Calculated properties

At the HSE06 level, an adatom of N on free-standing monolayer GaS (remark: the same atoms are lower as another defect; not checked against measurements) shows a binding energy of the free neutral atom to the sheet (positive if bound) of 1.23 eV. According to rev-vdW-DF2, an adatom of Zr on free-standing monolayer 2H-MoSe2 (remark: the same atoms are lower as another defect; not checked against measurements) has a binding energy of the free neutral atom to the sheet (positive if bound) of 2.61 eV. According to rev-vdW-DF2, Ge adatom on free-standing monolayer 2H-MoTe2 (remark: not checked against measurements) has a binding energy of the free neutral atom to the sheet (positive if bound) of 1.29 eV. At the HSE06 level, Mo_i (within the layer) in free-standing single-layer MoSi2N4 (remark: the same atoms are lower as another defect; not checked against measurements) shows a binding energy of the free neutral atom to the sheet (positive if bound) of -3.19 eV.